compound	space group	case	functional	remark	substitutional energy [eV]
ordered In0.25Ga0.75N	Pmm2, No. 25	P on the N site (next to 2 Ga and 2 In), sublattice concentration 1/16	MACE-MPA-0 (machine-learned potential)	-	1.45
CaPtPdIn	F-43m, No. 216	Cd on the Ca site, sublattice concentration 1/8	MACE-MPA-0 (machine-learned potential)	-	1.05
PtAg2Cu3	Pmmm, No. 47	Li on the Ag site, sublattice concentration 1/12	PBEsol	-	-0.82
InGa5Sb6	P1	Zn substituting for In, 1 in 4	r2SCAN	doubtful	0.17